Calculated properties

According to LDA, a substitutional Sc impurity at the Nb site (3-fold site) in titanium niobium aluminum carbide (Ti3Nb3Al2C4) (P-3m1) (16.7% Sc) has a density of states within about 0.4 eV of the Fermi energy of 0.328 states/eV per atom.